DFT results

Formula  Space group  System  Theory  Remark  ²⁹Si isotropic hyperfine coupling constant [MHz]  ²⁹Si anisotropic HFCC A$_{aniso}$ (A∥ = A$_{iso}$ + 2A_aniso) [MHz]
diamond cubic Si  Fd$\bar{3}$m  complex of a substitutional Al impurity and the C interstitial (Al$_{Si}$–C$_{i}$), charge 0, spin 1/2, about C2v symmetry, nucleus: Si with 4 Si at 2.36 to 2.37 Å, 4.95 Å from the atom with the most spin, mean of 4 alike  PBEsol on HSE06 geometries  the isotropic part lacks core polarization  -6.32  -0.43
4H-SiC  P63mc  B on Si's site next to interstitial C, 4H polytype, charge 0, spin 1/2, on the hexagonal site of Si, about Cs symmetry, nucleus: Si with 4 C at 1.86 to 1.89 Å, 2.65 Å from the atom with the most spin, mean of 2 alike  r2SCAN on HSE06 geometries  the isotropic part lacks core polarization  -75.2  -3.53